## Ru₄Sn₆Y (space group I4̄2m), Sn_Y + Y_Sn antisite pair, charge: 0
DFT (r2SCAN) results
energy to exchange two nearby atoms: 2.21 eV

## allabogdanite (Fe2P) (space group Pnma), Fe and P on each other's sites, charge: 0
DFT (r2SCAN) results
energy to exchange two nearby atoms: 4.40 eV

## CoSn-type iron monostannide, Fe_Sn + Sn_Fe antisite pair, charge: 0
DFT (r2SCAN) results
remark: ends as another defect, in which an exchanged atom lies far from the site that it was given
energy to exchange two nearby atoms: 2.03 eV

## O₁₆Ru₇Ti (space group Immm), Ru_Ti + Ti_Ru antisite pair, charge: 0
DFT (r2SCAN) results
energy to exchange two nearby atoms: -0.19 eV

## Mg₂N₃P (space group Cmc2₁), N_P + P_N antisite pair, charge: 0
DFT (r2SCAN) results
energy to exchange two nearby atoms: 9.57 eV

## YAl7N8 (space group Cm), Al and Y on each other's sites, charge: 0
DFT (r2SCAN) results
energy to exchange two nearby atoms: -1.86 eV

## zirconium silicon telluride (space group P4/nmm), Si_Te + Te_Si antisite pair, charge: 0
r²SCAN+rVV10 results
energy to exchange two nearby atoms: 2.75 eV

## YZn₁₂ (space group I4/mmm), Y_Zn + Zn_Y antisite pair, charge: 0
DFT (r2SCAN) results
remark: ends as another defect, in which an exchanged atom lies far from the site that it was given
energy to exchange two nearby atoms: 1.81 eV